{"compound": "α-quartz silicon(IV) oxide", "space_group": "P3₂21, no. 154", "system": "point defect Mg_Si, N↑ − N↓ equivalent to 1 μB at q = -1 and 0 μB at q = -2", "method": "r2SCAN", "remark": "from an extrapolated curve; such barriers missed their lab check, and real ones can be far lower", "classical h⁺ capture barrier (CCD curve crossing, q_initial = -2) [eV]": 1.49}
{"compound": "wurtzite gallium mononitride", "system": "point defect Si_N, overall spin moment 1 μB when the defect charge is +2, 2 μB when it is +1, metastable arrangement when it is +1", "method": "HISS", "remark": "it has rearranged away from the named sites; one charge is never the lowest (negative U); the same atoms are lower as another defect; from an extrapolated curve; such barriers missed their lab check, and real ones can be far lower", "classical electron capture barrier at charge +2 from the configuration coordinate diagram [eV]": 0.01}
{"compound": "sapphire (aluminium oxide)", "system": "point defect Ruᵢ, N↑ − N↓ equivalent to 1 μB at q = -1 and 0 μB at q = -2", "method": "r2SCAN", "remark": "one charge is never the lowest (negative U); such barriers missed their lab check, and real ones can be far lower", "classical electron capture barrier at charge -1 from the configuration coordinate diagram [eV]": 0.01, "Marcus electron-capture barrier, q = -1 [eV]": 0.00, "hole capture barrier from Marcus theory (initial charge state -2) [eV]": 2.42}
{"compound": "zircon-type hafnium(IV) silicate", "system": "point defect V_Si, overall spin moment 1 μB when the defect charge is -1, 2 μB when it is -2, metastable arrangement when it is -1", "method": "HSE06", "remark": "may be a broken-symmetry spin state; one charge is never the lowest (negative U); the spin is unsure; such barriers missed their lab check, and real ones can be far lower", "classical h⁺ capture barrier (CCD curve crossing, q_initial = -2) [eV]": 0.50, "hole capture barrier from Marcus theory (initial charge state -2) [eV]": 0.18}
{"compound": "monoclinic hafnium dioxide", "system": "point defect Irᵢ, overall spin moment 1 μB when the defect charge is 0, 0 μB when it is -1, metastable arrangement when it is 0", "method": "DD-r2SCAN", "remark": "one charge is never the lowest (negative U); the host also self-traps holes; from an extrapolated curve; such barriers missed their lab check, and real ones can be far lower", "classical h⁺ capture barrier (CCD curve crossing, q_initial = -1) [eV]": 2.09}
{"compound": "InGaZnO4", "space_group": "P2/m", "system": "Hf on In's site next to a vacancy of O, with its cations ordered, on the In site with 6 O neighbours at a mean 2.19 Å and the O site with 1 Ga + 3 In neighbours at a mean 2.15 Å, net spin 0 μB at charge +3 and 1 μB at charge +2", "method": "DD-r2SCAN", "remark": "one charge is never the lowest (negative U); the pair isn't bound at some charges; such barriers missed their lab check, and real ones can be far lower", "classical h⁺ capture barrier (CCD curve crossing, q_initial = +2) [eV]": 1.04}
{"compound": "beta-trisilicon tetranitride", "space_group": "P6₃/m, no. 176", "system": "point defect Irᵢ, overall spin moment 1 μB when the defect charge is -2, 0 μB when it is -3, metastable arrangement when it is -2", "method": "HSE06", "remark": "one charge is never the lowest (negative U); the carrier changes its orbital on the way; from an extrapolated curve; such barriers missed their lab check, and real ones can be far lower", "classical h⁺ capture barrier (CCD curve crossing, q_initial = -3) [eV]": 2.30}
{"compound": "4H-carborundum", "space_group": "P6₃mc, no. 186", "system": "point defect Hg_Si, hexagonal Si site, spin moment 2 μB in charge state 0 and 1 μB in charge state -1", "method": "r2SCAN", "remark": "the carrier changes its orbital on the way; from an extrapolated curve; such barriers missed their lab check, and real ones can be far lower", "classical electron capture barrier at charge 0 from the configuration coordinate diagram [eV]": 2.38, "classical h⁺ capture barrier (CCD curve crossing, q_initial = -1) [eV]": 0.36}